Computed values

According to r2SCAN+rVV10, the reaction Mo(CO)5* + H2 → Mo(CO)5(H2) (which leaves the surface) on a-SiO2 (4.1 OH nm⁻²) with adsorbed Mo(CO)5 formed from Mo(CO)6 by release of CO (in-plane cell area 1.45 nm²) (remark: one patch of a glass that a learned potential made; the slab has a lower form) has a Mo-H distance at the transition state (a bond that the reaction forms) of 2.65 Å, a Mo-O distance at the transition state (a bond that the reaction breaks) of 3.05 Å, a lower bound on the transition state's imaginary frequency of 181 cm-1 and a zero-point correction to the transition-state energy (relative to the separated reactants) of 0.07 eV. At the r2SCAN+rVV10 level, the reaction Mo(CO)5* + H2 → Mo(CO)4(H2)* + CO on a-Ta2O5 (4.7 OH nm⁻²) with adsorbed Mo(CO)5 formed from Mo(CO)6 by release of CO (in-plane cell area 1.27 nm²) (remark: one patch of a glass that a learned potential made; the reference surface relaxed to a lower form; the saddle may be that of another motion; the slab has a lower form) shows a Mo-H distance at the transition state (a bond that the reaction forms) of 3.05 Å, a Mo-C distance at the transition state (a bond that the reaction breaks) of 3.68 Å and a lower bound on the transition state's imaginary frequency of 54 cm-1.